First-principles data

| crystal | symmetry | method | result |
|---|---|---|---|
| MoPd2Si3 | Pmc21 | r2SCAN | density of states at the Fermi level 0.27 per eV per atom |
| Pd<sub>2</sub>ThSi<sub>2</sub> | No. 139 | r2SCAN | interband contribution to ε<sub>2</sub> at 0.5 eV 20; interband contribution to ε<sub>2</sub> at 0.75 eV 29; interband contribution to ε<sub>2</sub> at 1 eV 22; interband contribution to ε<sub>2</sub> at 1.25 eV 17; interband contribution to ε<sub>2</sub> at 1.5 eV 17; interband contribution to ε<sub>2</sub> at 2 eV 16 |
| RhTiSi | No. 189 | r2SCAN | density of states at the Fermi level 0.75 per eV per atom |
| Zn<sub>3</sub>Au<sub>2</sub>PtHf<sub>3</sub> | No. 189 | r2SCAN | interband contribution to ε<sub>2</sub> at 3 eV 10; interband contribution to ε<sub>2</sub> at 5 eV 9.4 |
| Na<sub>3</sub>Cm<sub>2</sub>(BO<sub>3</sub>)<sub>3</sub> | No. 38 | r2SCAN | B–O nearest-neighbor distance 1.36 Å; Na–O nearest-neighbor distance 2.32 Å; Cm–O nearest-neighbor distance 2.37 Å |
| MgRh2CuB | P4/mmm | r2SCAN | average atomic basin volume of magnesium from Bader analysis 5.7 Å³; average atomic basin volume of rhodium from Bader analysis 19.7 Å³; average atomic basin volume of copper from Bader analysis 13.2 Å³; average atomic basin volume of boron from Bader analysis 6.7 Å³ |
| MoGdO<sub>4</sub> | No. 141 | r2SCAN+U | electron mass m* in the basal (ab) plane 7.7 m_e; effective electron mass in the c direction 1.4 m_e |
| GaAu<sub>3</sub>La<sub>2</sub> | No. 25 | r2SCAN | n(La 5d) per atom summed over filled states 2.1; E<sub>F</sub>-referenced center of mass of the occupied La 5d partial DOS -2.70 eV; n(La 4f) per atom summed over filled states 0.2; E<sub>F</sub>-referenced center of mass of the occupied La 4f partial DOS -2.05 eV; n(Au 5d) per atom summed over filled states 9.6; E<sub>F</sub>-referenced center of mass of the occupied Au 5d partial DOS -4.87 eV |